1. BaCaHfSnO6 (I-4): MACE-MPA-0+D3(BJ) (machine-learned potential) (remark: doubtful: the cell and its end members may not have kept one structure) formation energy referenced to the I-42m phases of BaCaHf₂O₆ and BaCaSn₂O₆ -13.05 meV/atom